Task: estimate the r²SCAN result for Ca2ZnO3 [Immm].
Answer: mean electron effective mass 0.39 electron masses

Q: What does r²SCAN give for Mg4Zn3Sb2O12 [C2/c]?
A: The mean electron effective mass is 0.32 electron masses.

Task: estimate the r²SCAN result for Sr6Co(CN2)2N3 [P21212].
Answer: mean electron effective mass 1.10 electron masses

Q: What does r²SCAN give for CaZn3O4 [Amm2]?
A: The mean electron effective mass is 0.27 electron masses.

Q: What does r²SCAN give for LiCu3ZrS4 [P-43m]?
A: The mean electron effective mass is 1.10 electron masses.

Task: estimate the r²SCAN result for CsAg2AlF6 [R-3].
Answer: mean electron effective mass 0.53 electron masses

Q: What does HSE06 + spin-orbit coupling give for AgCuHgSnSe4 [I-4]?
A: The mean electron effective mass is 0.05 electron masses.

Q: What does r²SCAN give for B-type Tb2O3?
A: The mean electron effective mass is 1.20 electron masses.

Task: estimate the r2SCAN+rVV10 result for C10H9NO6 [P-1].
Answer: mean electron effective mass 19.00 electron masses

Q: What does r²SCAN give for Bi3CuS5 [C2/m]?
A: The mean electron effective mass is 0.36 electron masses.

Q: What does r2SCAN+U give for NiAl2O4 [Cm]?
A: The mean electron effective mass is 18.00 electron masses.

Q: What does r²SCAN give for SrHfF6 [P21/c]?
A: The mean electron effective mass is 1.30 electron masses.